DFT results

- surface reaction CH2NH_ads → CH2N_ads + H_ads on single-crystal Ru(0001): r2SCAN+rVV10//rev-vdW-DF2 (remark: not checked against measurements) reaction energy for separately adsorbed reactants and products -0.77 eV
- the reaction AlBr* → Al* + Br* on Mo(321): RPBE//rev-vdW-DF2 (remark: this method puts whole depositions too far uphill) reaction energy for separately adsorbed reactants and products -0.45 eV
- chlorine-functionalized SiO2(101) in the α-cristobalite phase with 4.9 Cl per nm², reaction HfCl4 → HfCl3* + Cl* (opening one of the surface's Si-O bonds), cell footprint 1.63 nm²: rev-vdW-DF2//r2SCAN+rVV10 (remark: not checked against measurements) reaction energy from the separated reactants to the adsorbed products 1.64 eV